DFT results

We ran r2SCAN+rVV10 on rev-vdW-DF2 geometries on an ordered monolayer of the carboxylic acid C5H10O2 (R-COOH → RCOO* + H*, R = butyl, H* on a surface anion) on bare monoclinic ZrO2(-111) substrate (remark: this kind of calculation missed its lab check) and found that its grafting density σ with the lower energy per molecule (tested at 2.25 and 4.51) is 2.25 molecules/nm². We ran r2SCAN ΔSCF on r2SCAN+rVV10 geometries on a Cl atom (bonded to Si, and to Si of the surface) of intact adsorbed Si2Cl6 on bare Si(100), with buckled dimers (p(2×2)) (coverage 0.85 per nm²) (remark: its lab check passed, but had no case like this; at best metastable, as a reacted form is lower) and found that its BE(Cl 2p3/2) relative to E_vac of the surface prior to adsorption (single-line experimental calibration) is 205.08 eV. When a vacant oxygen site in zircon (ZrSiO4) (charge -1, spin 1/2, about Cs symmetry, nucleus: O with 1 Si at 1.68 Å and 2 Zr at 2.16 to 2.21 Å, 4.36 Å from the atom with the most spin) is calculated with PBEsol on HSE06 geometries, the isotropic ¹⁷O HFCC is 2.67 MHz, the ¹⁷O dipolar hyperfine coupling T (A∥ = a_iso + 2T) is 0.18 MHz, the CQ(¹⁷O) is -2.46 MHz and the site spin magnetisation (Voronoi-cell integration) is 0.003 electrons. When the gas-phase reaction Sn(NMe2)(OH)3 → Sn(OH)3 + NMe2 is calculated with PBE0-D3(BJ), the interatomic distance from tin to the nitrogen atom of the leaving ligand in the reactant is 1.993 Å, the total Wiberg-Mayer bond order to the dissociating ligand is 0.82, the relaxed force constant of the breaking bond is 280 N/m, the Σq_Bader over the atoms of the leaving ligand, reactant state is -0.49 e and the electronic dissociation energy to unrelaxed fragments is 251 kJ/mol. We ran RPBE on near-interfacial V_O in an amorphous HfO2/In3GaZn2O8 bilayer, both layers amorphous (1.2 Å into the amorphous HfO2 from interface 2, total charge 0, reaction: the O vacancy + H2 → 2 H on its cations) (remark: one path at one site in one model; an end point may not be fully relaxed; may include a change elsewhere in the stack; not checked against measurements) and found that its relative energy of the final state (zero: separated neutral site and H2 gas molecule) is 0.39 eV. When the etch step (*GeF)(*Si)2SiF + HF(g) → (*Si)2SiF2 + *GeHF (HF breaking the Si-Ge dimer bond) on F-terminated Si0.5Ge0.5(100)-(2×1) with one F per dimer atom (scission of the 2.47 Å bond at the Si center initially coordinated by one F (1.60 Å), two Si (2.35, 2.36 Å) and one Ge (2.47 Å), 1.22 nm² cell) is calculated with r2SCAN+rVV10 (remark: this method missed its lab check on barriers; one random arrangement of the alloy), the E_act (adsorbed reactants → TS) is 1.32 eV, the TS energy relative to isolated reactants is 0.81 eV and the reverse barrier is 2.58 eV. When a Ga atom (bonded to 3 C, and to O of the surface) of intact adsorbed GaEt3 on Ir(111) with a quarter monolayer of O adsorbed at fcc hollows in a (2×2) pattern (surface coverage 0.98 nm⁻²) is calculated with PBEsol ΔSCF on r2SCAN+rVV10 geometries (remark: its lab check passed, but had no case like this; its calibration, in a metal, may not carry over; at best metastable, as a reacted form is lower), the Ga 2p3/2 binding energy (referenced to the Fermi level, calibrated to one measured line) is 1115.48 eV. We ran r2SCAN+rVV10 on rev-vdW-DF2 geometries on an ordered monolayer of the alcohol C12H26O (R-OH → RO* + H*, R = dodecyl, H* on a surface anion) on bare monoclinic WO3(001) (1.84 molecules per nm², 1 per cell) (remark: not checked against measurements; protons moved, so the layer isn't quite the equation's product) and found that its grafting energy per molecule from the vapour onto the ungrafted surface (favourable when negative) is -2.10 eV.